First-principles data

According to MACE-MPA-0 (machine-learned potential), RbAuO (space group I4/mmm) has a volume of 25.3 Å³ per atom.
At the MACE-MPA-0 (machine-learned potential) level, La4Zn8C4AsP3 (space group I4mm) shows a formation energy of -0.25 eV per atom.
At the DFT-r2SCAN level, the (11-20) surface of ZrWC2 (space group P-6m2) (7.6 Å film) shows a computed band gap of 0.00 eV.
At the DFT-PBEsol level, the (11-20) surface of MoSi3C4 (space group P3m1) (6.2 Å film) shows an electron affinity of 4.57 eV.
At the DFT-PBE level, the (100) AlInO3 surface (space group C2/m) (film thickness 12.8 Å) shows a mean distance to the nearest neighbour of 1.866 Å, a distance between the film's outermost nuclei of 10.61 Å and a shortest distance between two atoms of 1.769 Å.
At the DFT-PBE level, a neutral Li interstitial (Li_i) in monoclinic ZrO2 (space group P2_1/c) (simulation box of 24 atoms) shows a largest shift of a host atom of 0.206 Å.
At the r²SCAN+D4 level, a neutral O vacancy defect (Vac_O) (next to 1 Al, 2 Ga and 1 In) in AlGa2InO6 (space group Cm) (30-site supercell, all Δμ = 0 relative to the elemental phases) (remark: doubtful: it includes the strain energy of another functional's geometry) shows a formation energy of 4.18 eV.
According to DFT-PBE, a Pb-for-Li substitution (Pb_Li) (site 1 of 2) in NbTaLi2O6 (space group R3) (1 out of 8) has a substitution energy of 4.47 eV.
According to DFT-PBEsol, a (001) thin film of CuAl2 (approx. thickness: 13 Å, orientation: {111} (parent cubic basis)) has a lattice constant a of 2.746 Å, a lattice constant b of 4.712 Å, a mean distance to the nearest neighbour of 2.602 Å and a height between the outermost atoms of 11.13 Å.
According to DFT-PBE, a neutral Ga vacancy in CuPt-ordered InGaSb2 (space group R3m) (28-atom cell, from the pure elements) has a formation energy of 2.34 eV.
According to DFT-r2SCAN, a neutral Ta-on-V antisite in TaVC (space group P3m1) (27-atom cell, from the pure elements) has a formation energy of -0.09 eV.
According to PBE+D3(BJ), a sheet of TiSn2S6 (space group C2/m) (2 layers) has an ionization energy of 6.39 eV.
According to B3LYP, ZnMgGe2O4 (space group Pm) (remark: doubtful: it includes the strain energy of another functional's geometry) has an energy of mixing from MgGeO2 and ZnGeO2 in the Pm structure of 23.83 meV/atom.
According to DFT-PBEsol, the (001) surface of CoCu2 (space group I4/mmm) (5.5 Å film) has a magnetic moment of 0.55 μB per atom.
At the DFT-PBE level, the (001) wolframite-type MoMnO4 surface (space group P2/c) (film thickness 5.0 Å) (remark: not the ground state) shows a magnetic moment of 0.83 μB per atom.
According to HSE06@PBE, Cs2ClBr (space group P4/mmm) (under +1.2% of biaxial strain in the (001) plane) has a computed widest gap near the Fermi level of 5.947 eV and a computed gap between filled and empty levels of 5.947 eV.